Calculations on the reaction C5H13O3Si* + H2 → C5H14O3Si + H* at a full inhibitor layer of trimethoxy(propyl)silane (bound by Si(nPr)(OMe)3 + H* → SiC5H13O2* + CH4O; 1.8 per nm²) on TiN(111) capped by 1 ML O in the next-layer N positions, with one in three O bearing H (1.62 nm² supercell, gas pressure 10 Pa) with transition-state theory on optB88-vdW//r2SCAN+rVV10 (remark: r2SCAN+rVV10 missed its lab check on layers' densities and losses) yield a log10 of the net turnover frequency in s⁻¹ at 150 °C, neglecting competing reactions of -27.3, a log10 of the net turnover frequency in s⁻¹ at 250 °C, neglecting competing reactions of -21.6, a log10 of the net turnover frequency in s⁻¹ at 350 °C, neglecting competing reactions of -17.7 and a log10 of the net turnover frequency in s⁻¹ at 450 °C, neglecting competing reactions of -14.9.
With transition-state theory on rev-vdW-DF2//r2SCAN+rVV10, we obtain for the reaction O-H* + Hf(NMe2)4 → O-Hf(NMe2)3* + HNMe2 (Hf(NMe2)4 = tetrakis(dimethylamido)hafnium) at a full inhibitor layer of pinacolborane (bound by HBpin + H* → BC6H12O2* + H2; 3.3 per nm²), less one molecule per cell, on amorphous HfO2 with 6.7 OH per 100 Å² of surface (1.19 nm² supercell, gas pressure 10 Pa) (remark: not checked against measurements; a surface atom is drawn up, over an unknown barrier; an unconfirmed saddle; one patch of a glass that a learned potential made; with estimated vibrations) a log10 of the rate constant from the adsorbed state in s⁻¹ at 250 °C of -18.1.